| crystal | space group | case | method | remark | classical capture barrier from the configuration-coordinate curves (hole capture at charge +2) [eV] | Marcus capture barrier (hole capture at charge +2) [eV] |
|---|---|---|---|---|---|---|
| monoclinic HfO2 | P21/c | Br on O's site, on the O site with 3 Hf neighbours at a mean 2.08 Å, net spin 0 μB at charge +3 and 1 μB at charge +2 | DFT-HSE06 | it has rearranged away from the named sites; a lower electronic state was found; one charge is never the lowest (negative U); the host also self-traps holes; such barriers missed their lab check, and real ones can be far lower | 0.16 | 0.17 |